Formula; Space group; Case; Theory; Remark; Frequency below which phonons contribute 50% of κL [THz]; Phonon MFP at 50% thermal conductivity accumulation [nm]
3C-SiC; F-43m; As interstitial defect, 300 K, defect conc. 1E20/cm3, q = +1, 2 unpaired e⁻, relaxation-time approx., excl. free-carrier scattering; HSE06 (partly with r²SCAN force constants) + T-matrix and Boltzmann transport; "the same calculation in r2SCAN missed its lab check on dopants that give free carriers; the defect's scattering is probably a little low; leaves out scattering by the defect's spin or reorientation; may not be converged in the phonon mesh; rough, as a distortion around the defect is nearly unstable"; 1.9; 2300
zinc-blende GeSi; F-43m; Ca on Si's site, ordered model, charge -2, Ca relaxed off the site, no free-carrier scattering, 1e20 defects/cm³, 300 K, relaxation-time approximation; HSE06 (partly with r²SCAN force constants) + T-matrix and Boltzmann transport; "the same calculation in r2SCAN missed its lab check on dopants that give free carriers; from a small supercell, whose images affect the defect strongly; the real, disordered material conducts heat much less well"; 1.2; 970
zincblende BP; -; O-on-P substitution, defects of charge +1 at 1×10²⁰ cm⁻³, 300 K, single-mode relaxation time approximation, no scattering by free electrons or holes; r²SCAN + T-matrix and Boltzmann transport; this method missed its lab check on dopants that give free carriers; 3.6; 670
cubic BN; F-43m; Y-on-B substitution, charge state 0, defect concentration 1×10²⁰ cm⁻³, T = 300 K, within the RTA; HSE06 (partly with r²SCAN force constants) + T-matrix and Boltzmann transport; "the same calculation in r2SCAN missed its lab check; from a small supercell, whose images affect the defect strongly"; 12; 83